Simulation summary

Calculations on jacutingaite-type HgPd2Se3 with r²SCAN yield an atomic volume of 21.2 Å3/atom. With r²SCAN, we obtain for ScRh2Al3 [P6/mmm] a magnetization M of 0.00 μB per atom.